formula  symmetry  system  theory  remark  highest spin moment of any atom [μ_B]
VHf₂S₄Se₂  C2/m  nanosheet, 2-layer slab  HSEsol  -  1.132
half-Heusler BiNiGd  -  -  GGA-PBEsol  -  6.970
Li2BaMnV2O8  P-3  -  N12  -  4.360
SnSr₂  -  (001)-oriented film, ≈10 Å thick, Sr → Eu substitution at the outermost Sr sites  r²SCAN  -  6.999
Mg5VO6  C2/m  (010) surface, 13.4 Å film  HSE  -  2.632
Ta₂CuO₆ (001)  P1̄  11.9 Å thick  HSE12s  not the ground state  0.841
TiNaCs₂F₆ (110)  Fm3̄m  9.3 Å thick  HSE  -  0.774
La4Ni3O8  I4/mmm  -  HISS  -  0.790